Computed values

DFT-PBEsol predicts that lanthanum tantalate (LaTaO₄) (space group P-4m2, no. 115) has a calculated smallest valence-to-conduction band gap at the same k-point of 2.479 eV.

PBE+D3(BJ) gives Al₄Ga₂As₃Sb₃ (space group Cm, no. 8) (+1.5% (100) biaxial strain, out-of-plane dimension fixed) a calculated smallest valence-to-conduction band gap at the same k-point of 0.326 eV.

DFT-HSE06 gives ZrHf₂O₆ (space group Immm, no. 71) a calculated smallest valence-to-conduction band gap at the same k-point of 5.215 eV.

HSE06@PBE gives LiNaS₂ (space group P3m1, no. 156) ((0001) in-plane biaxial strain of +1%) a calculated smallest valence-to-conduction band gap at the same k-point of 2.334 eV.

DFT-HSE06 predicts that orthorhombic perovskite rubidium niobate ((001) in-plane biaxial strain of -4.5%) has a calculated smallest valence-to-conduction band gap at the same k-point of 4.319 eV.

PBE+D3(BJ) predicts that B1 barium selenide (+1.5% (001) biaxial strain, out-of-plane dimension fixed) has a calculated smallest valence-to-conduction band gap at the same k-point of 2.135 eV. Measurements on unstrained BaSe (NaCl type, Fm-3m) find a smallest direct gap of 3.66 eV (single crystal, 2 K, direct gap at X point).

HSE06@PBE gives Ba₂PCl (space group R-3m, no. 166) (under uniaxial strain of -0.8% in the [11-20] direction) a calculated smallest valence-to-conduction band gap at the same k-point of 1.783 eV.

DFT-PBE gives germanium nitride (Ge₃N₄) (space group I-43d, no. 220) a calculated smallest valence-to-conduction band gap at the same k-point of 1.621 eV.

HSE06@PBE gives Pb2HfZrO6 (space group P4/mmm) a calculated smallest valence-to-conduction band gap at the same k-point of 3.511 eV.

GW (G0W0 from PBE) predicts that LiH (space group Fm-3m) (-1% biaxial strain in the (111) plane) has a calculated smallest valence-to-conduction band gap at the same k-point of 4.812 eV.

DFT-r2SCAN predicts that an isolated sheet of Al₂SeS (ε_biax = +1.5% in plane) has a calculated smallest valence-to-conduction band gap at the same k-point of 3.041 eV.

GW (G0W0 from PBE) gives zinc-blende germanium carbide ((001) in-plane biaxial strain of +2%) a calculated smallest valence-to-conduction band gap at the same k-point of 3.747 eV.

DFT-r2SCAN gives Ga₄InP₄Sb (space group R3m, no. 160) (under uniaxial strain of -0.5% in the [0001] direction) (remark: doubtful: the gap is so narrow that the bands may be crossed or inverted) a calculated smallest valence-to-conduction band gap at the same k-point of 0.060 eV.

DFT (LDA) gives Zn₃Hg₂SeTe₄ (space group Imm2, no. 44) ((001) in-plane biaxial strain of +3%) (remark: doubtful: the gap is so narrow that the bands may be crossed or inverted) a calculated smallest valence-to-conduction band gap at the same k-point of 0.073 eV.

r²SCAN+D4 predicts that GaInS₂ (space group R3m, no. 160) (at the lattice parameters of InGaSe₂) has a calculated smallest valence-to-conduction band gap at the same k-point of 0.875 eV.

DFT-HSE06 predicts that NbOBr3 (space group C2/m) (on the lattice of PaOBr3) has a calculated smallest valence-to-conduction band gap at the same k-point of 2.550 eV.